Computed values

rev-vdW-DF2 gives the reaction CH3CH2CH2C* → CH3CH2CHC* + H* on N/Ti-terminated TiN(100) (remark: this method missed its lab check) a reaction barrier measured from the adsorbed reactant of 0.94 eV. HSE06-D3(BJ)//r2SCAN+rVV10 predicts that the reaction O-H* + HfCp2Cl2 → O-Hf(C5H5)Cl2* + CpH (HfCp2Cl2 = dichlorobis(cyclopentadienyl)hafnium) on hydroxylated monoclinic ZrO2(-111), with 4.5 bridging OH per nm² (1.33 nm² cell) (remark: r2SCAN+rVV10 missed its lab check on barriers; a higher saddle may lie on the way; a lower path may exist; includes a rearrangement of the surface; other bonds change too) has an activation barrier from the adsorbed state of 1.15 eV. ωB97M-V//ωB97X-D3(BJ) gives bond cleavage in isolated ZrCl(NH2)⁻ giving ZrCl + NH2⁻ (remark: not checked against measurements; a ground state's spin is unsure) a 0 K dissociation energy of 4.82 eV. rev-vdW-DF2 with HSE06 band edges gives Sb_Cu in cuprite red copper oxide (with the pure elements as reservoirs) (remark: not converged with the cell's size; not checked against measurements) a formation energy with the Fermi level at midgap of 1.26 eV and a defect charge state q (E_F at midgap) of 1 e. harmonic transition-state theory on optB88-vdW//rev-vdW-DF2 predicts that the elementary step CH3N(CH)CH2* + * → CH3N(CH)CH* + H* on Ir(111) (remark: the same calculation in rev-vdW-DF2 missed its lab check on barriers) has a 200 °C forward rate constant, log10(k/s⁻¹) of 8.7, a 300 °C forward rate constant, log10(k/s⁻¹) of 9.7, a 400 °C forward rate constant, log10(k/s⁻¹) of 10.3 and a log₁₀(k_−1/s⁻¹), reverse step, per site with θ = 1 for each reacting adsorbate, T = 300 °C of 6.5. RPBE on rescaled r2SCAN geometries predicts that a freestanding 1.19-nm-thick (111)-oriented thin film of zirconium(III) nitride (ZrN) (Fm-3m) (9 atomic layers, both faces Zr-terminated) has a Fermi-level DOS per atom of 0.488 states/(eV atom). PBE0-D3(BJ) gives the gas-phase reaction ReCp(vtms)(CO)2 → ReCp(CO)2 + SiMe3(vinyl) (vtms: vinyltrimethylsilane) (remark: not checked against measurements) a BDE_298 of 231.3 kJ mol⁻¹ and a reaction entropy at 298 K and 1 bar of 199 J/(mol K). r2SCAN+rVV10 predicts that the band of the N-C stretch of CH2 bonded to C and N (mixed with the rock of CH3 bonded to C; C-C stretch of CH3 bonded to C; the lower in wavenumber of 2 such; one mode per cell) at the reacting site after the step Si-H* + Hf(NEtMe)4 → Si-Hf(NEtMe)3* + HNEtMe on (2×1)-reconstructed Si(100) surface with each dimer atom capped by a single H (1.2 nm² cell) (remark: the product may have lower forms) has an average length of the stretching bonds of 1.456 angstrom, a Cartesian IFC between the bonded atoms in the bond direction of 18.4 eV/Å² and a portion of the band attributable to the stated motion of 24 %. r2SCAN gives an O vacancy (charge +1; the missing O was bonded to 1 Ga and 2 Zn; nearest metals Ga at 1.8 Å, Zn at 2.0 Å, Zn at 2.3 Å, Zn at 3.1 Å and Zn at 3.1 Å) in amorphous In-Ga-Zn oxide (In:Ga:Zn = 1:1:4) (remark: not checked against measurements; a learned potential made the glass; this form is never the stable one in HSE06) a standard deviation σ of the entire In, Ga and H hyperfine pattern in ESR of 79.4 mT, an RMS field spread σ_B of the whole In, Ga and H EPR hyperfine pattern about its center of gravity (largest single-nucleus contribution excluded) of 14.3 mT and a fractional spin participation ratio in a supercell of approximately 160 atoms of 0.045. HSE06 predicts that amorphous gallium zinc oxide (Ga:Zn = 5:1 in atomic ratio) with interstitial hydrogen (mean over 4 sites with 1 Ga + 1 Zn around the hydroxyl's O, Fermi level at the conduction band minimum, against ½H2) (remark: a learned potential made the glass; not checked against measurements) has an E_form, charge state +1 of -0.12 eV. harmonic free energies on r2SCAN+rVV10//rev-vdW-DF2 predicts that adsorbed NH3 on the (111) surface of rhodium (1.01 nm² cell) (remark: rough, and ignores reactions) has a steady coverage at thermodynamic equilibrium under 10 Pa NH3 at 200 °C of 1.0 per nm², a steady coverage at thermodynamic equilibrium under 10 Pa NH3 at 300 °C of 0.0 per nm² and a steady coverage at thermodynamic equilibrium under 10 Pa NH3 at 400 °C of 0.0 per nm². HSE06 (partly with r2SCAN force constants) + T-matrix and Boltzmann transport gives As_Al in wurtzite aluminium nitride (charge +2, no free-carrier scattering, 1e20 defects/cm³, 300 K, relaxation-time approximation) (remark: the same calculation in r2SCAN missed its lab check on dopants that give free carriers; the defect's scattering is probably a little low) a 50% accumulation frequency of the lattice thermal conductivity of 3.5 THz and a phonon MFP at 50% thermal conductivity accumulation of 450 nm. r2SCAN predicts that an O atom (bonded to 1 In and 3 Zn; 2.88 Å from the defect) at interstitial H (charge -1; as H on metal; nearest metals Zn at 1.6 Å, Zn at 1.7 Å, In at 3.3 Å, Zn at 3.4 Å and Zn at 3.4 Å) in underdense amorphous InGaZnO4 of density 5.24 g/cm³ (remark: such values missed their lab check; a learned potential made the glass; usually not the lowest form at this charge) has a C_Q (e²qQ/h) of ¹⁷O of 3.17 MHz and an EFG asymmetry parameter η of 0.71. ωB97M-V//r2SCAN+rVV10 predicts that the reaction N-H* + Hf(NMe2)4 → N-Hf(NMe2)3* + HNMe2 (Hf(NMe2)4 = tetrakis(dimethylamido)hafnium) at a full inhibitor layer of HCOOH (bound by HCOOH + NH2* → CHO2* + NH3; 4.3 per nm²) on amorphous Si3N4 film surface with NH2 and NH site densities of 4.3 and 4.3 nm⁻², respectively (1.16 nm² cell) (remark: not checked against measurements; its edge-sharing tetrahedra may be unusually reactive; one patch of a glass that a learned potential made; the separated products may be too high; the slab has a lower form) has a reaction energy to the fully separated products, referenced to the separated reactants of -1.01 eV. rev-vdW-DF2//r2SCAN+rVV10 predicts that the reaction Zr(py)2* + 4 F* → ZrF4(py)2(g) (py = pyridine) at the added Zr atom (originally bonded to 6 F) on β-ZrF4(100) with one added ZrF4 unit (1.54 nm² cell) (remark: not checked against measurements; a state may be metastable; crowded by its periodic images) has an energy to desorb the etch product of 2.27 eV. ωB97M-V//r2SCAN+rVV10 predicts that H2O2 adsorbed on a free monolayer of MoS2, with one top S in 16 missing (coverage 0.72 per nm², reacted: split into O (on Mo) and OH2 (unbound), 1 O-O and 1 O-H bonds opened and 1 O-H bond formed) (remark: not checked against measurements; other products may be lower) has an E_ads for reactive adsorption from the gas phase (negative if exothermic) of -5.82 eV.